| formula | system | method | remark | result |
|---|---|---|---|---|
| amorphous InGaO_x (In/Ga = 2/1) | O atom (bonded to 3 In and 1 Ga; 2.56 Å from the defect) at an O vacancy holding one H (charge +1; as H on metal; the missing O was bonded to 4 In; nearest metals In at 2.2 Å, In at 2.2 Å, In at 2.5 Å, In at 2.6 Å and Ga at 3.6 Å) | LAK on r2SCAN geometries | such values missed their lab check; a learned potential made the glass; the sign means little, as η is near 1 | ¹⁷O QCC (C_Q) -1.76 MHz |
| CH₃ adsorbate on Ni₂Al₃(101̄1), Al-terminated | - | rev-vdW-DF2 | this method missed its lab check | adsorption energy (negative values indicate binding) -2.63 eV; formation energy relative to CH₄(g) and H₂(g) -0.17 eV |
| bare α-Al2O3(0001) | O atom (in C11H10Co2O5; bonded to C; one of 5 alike) of the adsorbed product of the step CCTBA → CO* + C11H10Co2O5* (CCTBA dissociates at its Co-C bond), coverage 0.73 per nm² | r2SCAN on r2SCAN+rVV10 geometries | the product may have lower forms; less sure, as electrons probably drifted into a level that the hole pulls down | Bader charge of O with the core hole (hole charge included) -0.69 e; core-hole-induced increase in the adsorbate's Bader electron count (overestimates CT) 0.15 |
| amorphous In-Ga-Zn-O (In:Ga:Zn = 3:2:1) | O atom (bonded to 2 Ga and 1 Zn at 1.83 to 2.04 Å), defect-free, quenched sample 7 | r2SCAN with semicore states | such values missed their lab check; a learned potential made the glass | ¹⁷O QCC (C_Q) 5.48 MHz |